Calculated properties

Within DFT-PBEsol, O2Si (space group No. 5) is found to have a lattice constant a of 7.656 Å, a lattice constant b of 12.04 Å, a lattice constant c of 4.951 Å, a density of 1.913 g/cm³, a mean distance to the nearest neighbour of 1.631 Å and a β of the conventional cell of 113.9 °. Experimentally, O2Si (amorphous, fused quartz) has a density of 2200 kg/m³ (298 K).
FeNi (space group No. 129) (started as Cmme) was studied in DFT-PBE, where its density equals 8.423 g/cm³, its mean distance to the nearest neighbour equals 2.488 Å, its lattice constant a equals 2.488 Å, its lattice constant c equals 7.295 Å and its shortest distance from Ni to another atom equals 2.488 Å. When FeNi (tetrataenite, P4/mmm) is measured, the density is 8.275 g/cm³ (calculated from cell).
CuLaPb (space group No. 194) was studied in DFT-PBE, where its formation energy equals -0.41 eV per atom.
Within Stillinger-Weber (force field), ordered Hg0.5Cd0.5S0.5Te0.5 (space group No. 156) (-0.75% uniaxial strain along [11-20]) is found to have a lowest optical phonon at the zone centre (negative if imaginary) of 59.90 cm⁻¹.
Cu2NiS8Ti3 (space group No. 166) (+1.6% biaxial strain in the (0001) plane, other dimensions held) was studied in CHGNet 0.3.0 (machine-learned potential), where its energy relative to the unstrained cell equals 4.098 meV/atom and its mean in-plane stress, positive in tension equals 2.333 GPa.
AsBiGa2 (space group No. 156) (-1% uniaxial strain along [1-100]) was studied in DFT-PBEsol, where its calculated band gap equals 0.00 eV.
Within DFT-PBEsol, ordered NbAs0.75P0.25 (space group No. 5) (-0.8% biaxial strain in the (010) plane) is found to have a volume of 16.6 Å³ per atom.
Within DFT-PBEsol, VAsBr (space group Cmmm) is found to have a density of states within about 0.4 eV of the Fermi level of 0.618 states/eV per atom and a largest spin moment on one atom of 1.546 μB.